Calculated properties

Formula	Space group	Case	Functional	Remark	Result
bare Mo(110)	-	reaction BuSH → SBu* + H* (by S-H scission; BuSH = butanethiol), 1.12 nm² cell, gas at 10 Pa	transition-state theory on optB88-vdW//r2SCAN+rVV10	r2SCAN+rVV10 missed its lab check on sticking probabilities	activation energy of the reaction from the adsorbed state, from the local Arrhenius slope at 250 °C 0.15 eV; log10 of the forward rate constant from the adsorbed state (s⁻¹) at 250 °C 10.9; decadic logarithm of the reverse reaction rate constant, k in s⁻¹, at 250 °C -4.7; base-10 logarithm of the reactive sticking coefficient, 250 °C 0.0
bixbyite In2O3	Ia-3	S on O's site, net spin 0 μB at charge +4 and 1 μB at charge +3, in a metastable form at charge +4	DD-r2SCAN	the same atoms are lower as another defect; one charge is never the lowest (negative U); from an extrapolated curve; such values missed their lab check	Franck–Condon shift d_FC in charge state +4, from the geometry of charge state +3 2.14 eV; Franck–Condon shift d_FC in charge state +3, from the geometry of charge state +4 3.20 eV